We ran RPBE on a (01-11)-oriented Cu2P2Zr surface (P-3m1, trigonal) and found that its RPBE E_ads(H2O, molecular) is -0.43 eV.
When a (001)-oriented Au7Hf2Y surface (P4/nmm, tetragonal) is calculated with RPBE, the RPBE E_ads(H2O, molecular) is -0.12 eV.
We ran RPBE on a (31-2)-oriented AlAuPd6 surface (C2/m, monoclinic) and found that its RPBE E_ads(H2O, molecular) is -0.14 eV.
When the (0001) surface of Mg4Ti3N6 (R-3m) is calculated with RPBE, the RPBE E_ads(H2O, molecular) is -0.25 eV.
When a (0001)-oriented Ag6Au17Ni surface (P-62m, hexagonal) is calculated with RPBE, the RPBE E_ads(H2O, molecular) is -0.11 eV.
When a (100)-oriented Ni3Si2 surface (Cmcm, orthorhombic) is calculated with RPBE, the RPBE E_ads(H2O, molecular) is -0.20 eV.
When a (0001)-oriented Ni13Pt11 surface (P-3m1, trigonal) is calculated with RPBE, the RPBE E_ads(H2O, molecular) is -0.16 eV.